First-principles data

r²SCAN+rVV10 predicts that a tetragonal P4mm BaTiO3(001) ferroelectric capacitor with Pt(001) electrodes under short-circuit boundary conditions (17 cation planes thick, ending in TiO2, fcc Pt strained to fit the film, abrupt single-domain model, with Hf in place of all the outermost cations at its top interface, polarized toward the top interface, reached by spontaneous reversal from the opposite polarity, at the interface that the polarization points away from) (remark: not checked against measurements) has an areal density of contacts from the film's O to the electrode's Pt of 12.7 per nm², a shortest length of contacts from the film's O to the electrode's Pt of 2.11 Å, a mean length of contacts from the film's O to the electrode's Pt of 2.11 Å, an areal density of contacts from the film's Ti to the electrode's Pt of 25.4 per nm², a shortest length of contacts from the film's Ti to the electrode's Pt of 2.94 Å and a mean length of contacts from the film's Ti to the electrode's Pt of 2.94 Å.
r²SCAN+rVV10 predicts that a shorted metal-ferroelectric-metal structure of Pca2_1 Hf0.5Zr0.5O2(001) with Mo(110) as top and bottom electrodes (8 cation planes thick, ordered alloy, bcc Mo strained to fit the film, abrupt single-domain model, polarization counted from cubic fluorite, with Pt in place of the metal of the electrode's first plane at its top interface, polarized away from the top interface, at the interface that the polarization points away from) (remark: not checked against measurements; an electrode reconstructed) has an areal density of contacts from the film's O to the electrode's Pt of 7.6 per nm², a shortest length of contacts from the film's O to the electrode's Pt of 2.06 Å, a mean length of contacts from the film's O to the electrode's Pt of 2.11 Å, an areal density of contacts from the film's Zr to the electrode's Pt of 7.6 per nm², a shortest length of contacts from the film's Zr to the electrode's Pt of 3.22 Å and a mean length of contacts from the film's Zr to the electrode's Pt of 3.48 Å.